Compound  Space group  Theory  Result
Sr5Sn2Ge  Ima2  PET-MAD, harmonic, on a structure that the potential relaxed and DFT didn't  frequency of the softest zone-centre optic mode with a machine-learning interatomic potential (negative when imaginary) 34 cm-1; MLIP highest zone-center phonon frequency without the non-analytical correction 177 cm-1; lowest cell-doubling zone-boundary phonon frequency (MLIP, imaginary modes shown as negative) 10 cm-1; most negative phonon frequency (MLIP, 0 if no imaginary modes) 0 cm-1; phonon ω_max (MLIP) 177 cm-1; average phonon frequency from a machine-learning interatomic potential 97 cm-1
YCF7  P2_1  PET-MAD, harmonic, on a structure that the potential relaxed and DFT didn't  frequency of the softest zone-centre optic mode with a machine-learning interatomic potential (negative when imaginary) 4 cm-1; MLIP highest zone-center phonon frequency without the non-analytical correction 1272 cm-1; lowest cell-doubling zone-boundary phonon frequency (MLIP, imaginary modes shown as negative) -4 cm-1; phonon ω_max (MLIP) 1286 cm-1
La6NbNi  Pmmn  PET-OMat, harmonic, on a structure that the potential relaxed and DFT didn't  frequency of the softest zone-centre optic mode with a machine-learning interatomic potential (negative when imaginary) 3 cm-1; MLIP highest zone-center phonon frequency without the non-analytical correction 258 cm-1; lowest cell-doubling zone-boundary phonon frequency (MLIP, imaginary modes shown as negative) -74 cm-1; most negative phonon frequency (MLIP, 0 if no imaginary modes) -74 cm-1; phonon ω_max (MLIP) 258 cm-1
ZrSeF2  P-1  PET-MAD, harmonic, on a structure that the potential relaxed and DFT didn't  frequency of the softest zone-centre optic mode with a machine-learning interatomic potential (negative when imaginary) 20 cm-1; MLIP highest zone-center phonon frequency without the non-analytical correction 627 cm-1; lowest cell-doubling zone-boundary phonon frequency (MLIP, imaginary modes shown as negative) 8 cm-1; most negative phonon frequency (MLIP, 0 if no imaginary modes) 0 cm-1; phonon ω_max (MLIP) 645 cm-1; average phonon frequency from a machine-learning interatomic potential 242 cm-1